Simulation summary

According to HISS, NaBTiO<sub>4</sub> in I-4 (remark: doubtful) has a directional harmonic mean hole mass ⟨1/m<sub>h</sub>*⟩⁻¹ of 3.176 m₀.